Task: estimate the DFT (r2SCAN) result for a vacancy on Si's site in β-Si3N4 (space group P63/m) (charge -4) (remark: a lower structure may have been missed; this charge state may not be the stable one).
Answer: distance from the vacancy to the nearest N atom 1.82 angstrom, vacancy–N distance (2nd nearest N atom) 1.87 angstrom and radial distance r from the vacancy to its 3rd to 4th nearest nitrogen atoms 1.94 angstrom

Q: What does DFT (PBEsol) give for V_In in wurtzite indium mononitride (space group P6₃mc) (in the q = -3 charge state) (remark: a lower structure may have been missed; this charge state may not be the stable one)?
A: The radial distance r from the vacancy site to each of the 3 nearest N atoms is 2.25 angstrom and the vacancy–N distance (4th nearest N atom) is 2.85 angstrom.

Task: estimate the DFT (r2SCAN) result for V_Al in wurtzite aluminium nitride (in the q = -3 charge state) (remark: a lower structure may have been missed; this charge state may not be the stable one).
Answer: radial distance r from the vacancy site to each of the 3 nearest N atoms 2.08 angstrom and vacancy–N distance (4th nearest N atom) 2.35 angstrom